Simulation summary

Calculations on the 197Au Mössbauer spectrum of Sr6RhAu2N in P21/c with DFT-r2SCAN yield an Au quadrupole splitting of 1.02 mm/s, an EFG Vzz (Au) of 8.89 ×10²¹ V/m² and a (Vxx − Vyy)/Vzz at the Au site of 0.73. Calculations on TaCrRh6 in P4/mmm with r²SCAN + SOC yield an anisotropy constant K of -0.50 MJ/m³ and a magnetic anisotropy ΔE of -0.35 meV per magnetic atom. With HSE06+D3, we obtain for NaCl-type LiI an ωTO(Γ) of 174 cm-1. Experiment gives it a zone-centre TO phonon of 144 cm⁻¹ (NaCl structure). Calculations on ScAuSn in P63mc with DFT-r2SCAN yield an EFG Vzz (Au) of 3.32 ×10²¹ V/m² and a (Vxx − Vyy)/Vzz at the Au site of 0.00. With r²SCAN+rVV10, we obtain for a NbAs(001)/Co₂FeAl(111) junction (remark: the work of separation and contact potential missed their lab checks) a separation work of 3.07 J/m2 and a V_CPD of 0.41 eV. With r²SCAN shifted to the HSE06 gap, we obtain for K1 N1 O1 in C2/m, #12 an Abbe number of 25. Calculations on the 193Ir Mössbauer spectrum of Ir1 Pt3 Rh4 in C2/m, #12 with DFT-r2SCAN yield an Ir quadrupole splitting of -0.22 mm/s, an EFG Vzz (Ir) of -1.28 ×10²¹ V/m² and a (Vxx − Vyy)/Vzz at the Ir site of 0.86. Calculations on Nb2 O9 P2 in Cmce, #64 with r²SCAN shifted to the HSE06 gap yield a coefficient of direct absorption for 589 nm light of 34 per μm. Calculations on Sc5ZrC4 in C2/m with DFT-r2SCAN yield a plasma frequency ωp of 1.91 eV, a r.m.s. Fermi speed of 3.50 ×10⁵ m/s, a ρ0λ product of 54.6 ×10⁻¹⁶ Ω m², a plasma frequency along the direction where it is lowest of 1.07 eV, a Drude plasma energy (maximum over directions) of 2.25 eV and a ρλ along the most favorable axis of 40.5 ×10⁻¹⁶ Ω m². With DFT-r2SCAN, we obtain for Gd3 Pt1 in Pnma, #62 an EFG Vzz (Pt) of 29.7 ×10²¹ V/m² and a (Vxx − Vyy)/Vzz at the Pt site of 0.42. Calculations on I-43d Bi4Ge3O12(110) on Cmc21 Y3GaO6(110) with r²SCAN+rVV10 with HSE06 band edges (remark: this method missed its lab check) yield a barrier height for electrons going from Y₃GaO₆ to Bi₄Ge₃O₁₂ of -0.78 eV. With r²SCAN + SOC, we obtain for TlSnVI6 in P312 an I orbital moment for magnetization along the c axis of 0.020 μ_B and an orbital moment μL of I with magnetisation parallel to [1 1̄ 0] of 0.017 μ_B. With r²SCAN + SOC, we obtain for Mn3GeC in I4/mcm a Ge orbital moment for magnetization along the c axis of 0.003 μ_B and an orbital contribution to the Ge magnetic moment with spins oriented along the a axis of -0.001 μ_B. With DFT-r2SCAN, we obtain for Al1 Mg3 Zn1 in C2/m, #12 an elastic tensor component C44 of 6.3 GPa and an elastic tensor component C35 of 1.2 GPa. Calculations on As1 Fe3 N1 in I4/mcm, #140 with r²SCAN + SOC yield an anisotropy constant K of -0.48 MJ/m³ and a magnetic anisotropy ΔE of -0.059 meV per magnetic atom. With r²SCAN + SOC, we obtain for B2 Co1 Ru2 in P4/mbm, #127 a Co orbital moment for magnetization along the c axis of 0.036 μ_B and an orbital contribution to the Co magnetic moment with spins oriented along the a axis of 0.043 μ_B. With DFT-r2SCAN, we obtain for Ag1 Hg3 O6 Sb1 in R3̄c, #167 an EFG Vzz (Hg) of -60.5 ×10²¹ V/m², a (Vxx − Vyy)/Vzz at the Hg site of 0.11, an unsigned quadrupole coupling constant (QCC) of Hg of 566 MHz and a highest Hg NQR frequency of 284 MHz. With r²SCAN+rVV10, we obtain for the 197Au Mössbauer spectrum of KZnAuSe2 in Cmme an Au quadrupole splitting of -4.99 mm/s, an EFG Vzz (Au) of -43.3 ×10²¹ V/m² and a (Vxx − Vyy)/Vzz at the Au site of 0.74. Calculations on B1 K2 Na1 P2 in C2/m, #12 (T = 300 K) with r²SCAN+rVV10 yield a median mean free path (MFP) of heat-conducting phonons of 7.8 nm and a thermal-conductivity-weighted median phonon lifetime of 3.6 ps. With r²SCAN + SOC, we obtain for electrons in B1 La3 N2 O3 in Pnma, #62 a S at carrier concentration 1e+21 cm⁻³ and T = 300 K of -15 μV K⁻¹. Calculations on N on O's site in pyrochlore La2Hf2O7 in Fd-3m (site 8a at 0.12 0.12 0.12, in the growth that favours it most) with r²SCAN with HSE06 band edges yield a formation energy (charge +2, Fermi level at VBM) of -0.24 eV and a formation energy (charge 0, Fermi level at VBM) of 2.57 eV. With DFT-r2SCAN, we obtain for the 197Au Mössbauer spectrum of Au1 Ru2 Sc8 in Imm2, #44 an Au quadrupole splitting of -1.17 mm/s, an EFG Vzz (Au) of -11.0 ×10²¹ V/m² and a (Vxx − Vyy)/Vzz at the Au site of 0.17. Calculations on LaIrPdP2 in P4/nmm with DFT-r2SCAN yield an unsigned quadrupole coupling constant (QCC) of Ir of 145 MHz and a highest Ir NQR frequency of 72.5 MHz. Calculations on Ir1 Pd2 Pt1 in P4mm, #99 with r²SCAN + SOC yield an Ir orbital moment for magnetization along the c axis of 0.104 μ_B, a Pt orbital moment for magnetization along the c axis of 0.027 μ_B, an orbital contribution to the Ir magnetic moment with spins oriented along the a axis of 0.069 μ_B and an orbital contribution to the Pt magnetic moment with spins oriented along the a axis of 0.045 μ_B.